First-principles data

| compound | system | functional | remark | result |
|---|---|---|---|---|
| clean Si(001)-2x1, one subsurface P just under the site | reaction PH3(g) → PH2* + H* (dissociative adsorption) at the two atoms of one dimer (bare Si and bare Si), 2.36 nm² cell | RPBE//r²SCAN+rVV10 | r2SCAN+rVV10 missed its lab check on barriers | transition state energy with respect to the isolated reactants 0.00 eV; activation energy of the reverse reaction 1.74 eV |
| hydroxylated (-111) surface of monoclinic HfO$_2$ with 2.3 terminal and 2.3 bridging OH groups per nm² | N atom (in C9H24HfN3O3; bonded to 2 C and Hf) of the adsorbed product of the step O-Hf(NEtMe)3* + O3 → O-Hf(NEtMe)2(NMeCHMe-OOOH)* (earlier: Hf(NEtMe)4 binds at O-H and loses NEtMe as HNEtMe), coverage 0.76 per nm² | HSE06 ΔSCF on r²SCAN+rVV10 geometries | not checked against measurements; the product may have lower forms | N 1s core-level shift relative to N bonded to 2 C and one Hf in gas-phase Hf(NEtMe)4 -0.09 eV |
| Cl in place of one Si atom 0.4 Å below the Si-terminated NbSi2(10-12) surface | Cl relaxes off the site | RPBE on rescaled rev-vdW-DF2 geometries | the same calculation in rev-vdW-DF2 missed its lab check on pure metals | Cl-for-Si substitutional energy with μ(Cl) = E(HCl, gas) − ½E(H$_2$, gas) and μ(Si) = E(solid Si) per atom -0.65 eV; seg. energy (ref. like site at depth 4.1 Å, negative favors this site) -4.09 eV |
| α-Al$_2$O$_3$ | tin substituting for aluminum, charge 0, spin 1/2, about C3 symmetry, nucleus: Al with 6 O at 1.82 to 1.99 Å, 3.19 Å from the atom with the most spin, mean of 3 alike | DD-PBE0 on HSE06 geometries | this charge is never the stable one; the isotropic part lacks core polarization | a$_{iso}$(²⁷Al) -3.15 MHz; ²⁷Al anisotropic hyperfine constant b (A∥ = a + 2b) 0.44 MHz |
| gaseous (tert-butylimido)tris(diethylamido)niobium (Nb(NtBu)(NEt2)3) | N atom (bonded to C and Nb), isolated molecule | HSE06 ΔSCF on r²SCAN+rVV10 geometries | its lab check passed, but lacked some of these elements | N 1s ionization potential (IP, relative to vacuum, aligned to one experimental line) 401.72 eV; N 1s XPS peak shift in binding energy, referenced to N with 3 bonded H neighbours in NH$_3$ vapour -3.80 eV |
| amorphous In-Ga-Zn oxide (In:Ga:Zn = 3:1:1) | O atom (neighbours Zn at 1.98 Å (which has 5 O), Zn at 2.12 Å (4 O), In at 2.14 Å (6 O), In at 2.23 Å (5 O); 3.48 Å from the defect) at an O vacancy holding one H (charge +1; as H on metal; the missing O was bonded to 2 In and 1 Zn; nearest metals In at 1.8 Å, Zn at 1.9 Å, In at 2.1 Å, In at 3.3 Å and Zn at 3.4 Å) | HSE06 ΔSCF on r²SCAN geometries | not checked against measurements; a learned potential made the glass; includes a lasting rearrangement of the glass; without the cell's charged background, about 0.2 eV higher per unit of positive charge | O 1s core-level shift (CLS) from the mean O binding energy in the pristine film -0.01 eV |
| amorphous TiO$_2$ with 4.1×10¹⁴ OH/cm² | bis(cyclopentadienyl)dihydridomolybdenum adsorbed, 1.46 nm² cell, gas at 10 Pa | transition-state theory on r²SCAN+rVV10 | not checked against measurements; one patch of a glass that a learned potential made | log10 of the equilibrium fractional coverage of the molecular (non-dissociated) precursor state at 250 °C, ignoring its reactions -1.5 |
| wurtzite AlN with Dy on 8.33% of the cation sites | stress-free, one quasi-random Al44Dy4N48 cell | DFT (PBEsol) | not checked against measurements | a lattice parameter 3.174 Å; c-axis length 5.031 Å |
| gas-phase reaction As(OiPr)3 → As(OH)(OiPr)2 + propene | - | r²SCAN-D4//PBE0-D3(BJ) | not checked against measurements | enthalpy of activation at 298 K (one step) 219.7 kJ mol⁻¹ |
| β-Si$_3$N$_4$ | silicon–hydrogen defect pair ($\mathrm{Si_{N}}$–$\mathrm{H_{i}}$), charge +1, spin 1/2, on the N site with 3 Si at a mean 1.74 Å, about Cs symmetry, nucleus: Si with 1 H at 1.47 Å and 3 Si at 2.19 to 2.36 Å, part of the defect and with the most spin | PBEsol on HSE06 geometries | this charge is never the stable one; the isotropic part lacks core polarization | ²⁹Si Fermi contact term -244 MHz; ²⁹Si anisotropic HFCC A$_{aniso}$ (A∥ = A$_{iso}$ + 2A_aniso) -53.0 MHz |
| amorphous In-Ga-Zn-O (In:Ga:Zn = 1:3:6) | O atom (bonded to 4 Zn; 3.06 Å from the defect) at an O vacancy (charge 0; the missing O was bonded to 1 Ga and 3 Zn; nearest metals Zn at 1.5 Å, Zn at 1.6 Å, Zn at 1.9 Å, Ga at 2.6 Å and Zn at 3.1 Å) | r2SCAN meta-GGA | such values missed their lab check; a learned potential made the glass; includes a lasting rearrangement of the glass | ¹⁷O QCC (C_Q) -2.38 MHz; asymmetry η$_Q$ of the quadrupole coupling tensor 0.27 |
| bond scission of adsorbed MoOI$_3$ that gives MoOI$_2$* and I* on molybdenum (321) | - | harmonic transition-state theory on rev-vdW-DF2 | this method missed its lab check on barriers; a bond is so stretched that an adsorbate may be little more than its pieces; the barrier may be too low, as DFT didn't follow the whole path | log10 of the reverse reaction rate per site in s⁻¹ at unit coverages and 300 °C 3.5 |